Calculated properties

We ran r2SCAN meta-GGA on CaPt4Ge2 in P4_2/mnm, no. 136 and found that its interband imaginary permittivity ε″ at 0.5 eV is 58, its interband imaginary permittivity ε″ at 0.75 eV is 43, its interband imaginary permittivity ε″ at 1 eV is 29, its interband imaginary permittivity ε″ at 1.25 eV is 20, its interband imaginary permittivity ε″ at 1.5 eV is 24 and its interband imaginary permittivity ε″ at 2 eV is 22.